Calculations on an ordered alloy formed by replacing 1 out of every 16 W atoms with Li in W (Im-3m, cubic) (W15Li (Pm-3m), neutral cell, [100] uniaxial tension with lateral and shear stresses relaxed) with DFT (r2SCAN) (remark: not checked against measurements; earlier instabilities weren't tested) yield an ideal tensile strength σ_ideal at the first Cauchy stress maximum of 28.2 GPa, a critical engineering strain ε_c at peak tensile stress of 15 % and a change in ideal tensile strength relative to the pure host of -12.8 %.

With DFT (r2SCAN), we obtain for an ordered alloy formed by replacing 1 out of every 8 Ti atoms with Si in TiN (Fm-3m, cubic) (neutral Ti7SiN8 cell of symmetry Fm-3m, in tension along [100], other stresses relaxed) (remark: not checked against measurements; earlier instabilities weren't tested; the pure host has one before its peak; the crystal gives way abruptly) an ideal tensile strength σ_ideal at the first Cauchy stress maximum of 33.6 GPa and a critical engineering strain ε_c at peak tensile stress of 13.8 %.

With DFT (PBEsol), we obtain for MoSi2 (P6222, hexagonal) (C40 structure, uniaxial tension along [0001], all other stress components relaxed) (remark: the same calculation in r2SCAN missed its lab check; treated as a metal, though r2SCAN gives it a small gap; in r2SCAN an instability sets in before the peak) an ideal tensile strength σ_ideal at the first Cauchy stress maximum of 37.9 GPa.

Calculations on interstitial B at the Σ5 (310)[001] symmetric tilt grain boundary in CsCl-type NiAl (1 B per 0.52 nm² of GB, tension ⊥ GB, 0 K, fixed lateral cell, 112-site bicrystal, min. lateral size 5.7 Å, GB–GB distance 13 Å) with DFT (r2SCAN) (remark: not checked against measurements; usually a few % past an instability) yield a theoretical tensile strength from the maximum of the normal stress–strain curve of 23.4 GPa.